Simulation summary

compound	space group	case	method	remark	result
trigonal SnGeTi2O8	P3	-	rigid-ion Morse (force field)	doubtful: the cell and its end members may not have kept one structure	mixing energy relative to GeTiO4 and SnTiO4 in the P312 structure 12.97 meV atom⁻¹
V2NbN3	P-6m2	neutral Nb vacancy, 24-atom cell, from the pure elements	PBE	-	E_f 3.31 eV
rhombohedral Hf2Ti3CN4	R-3m	neutral Hf antisite on the Ti site (HfTi) (site 1 of 2), relative to the pure elements, supercell of 40 atoms	PBEsol	-	E_f 0.01 eV
orthorhombic TiTaNbC3(010)	Imm2	film thickness 8.9 Å	MACE-MPA-0 (machine-learned potential)	-	surface energy γ 1.94 J/m²
TaC	-	(11-20) film, about 11 Å thick, with Ge for the outermost C	PBE	-	electron work function 4.66 eV
monoclinic YSc4AlN6	C2/m	-	PBE	doubtful: the gap is so narrow that the bands may be inverted	effective mass of electrons 0.26 m₀
Y2TaNbO8	C222	-	SevenNet-l3i5 (machine-learned potential)	doubtful: the cell and its end members may not have kept one structure	mixing energy relative to YNbO4 and YTaO4 in the I-4m2 structure -0.105 meV atom⁻¹
RuNiGe2	P21/m	(001) surface, 6.3 Å film	r²SCAN	-	electron work function 4.72 eV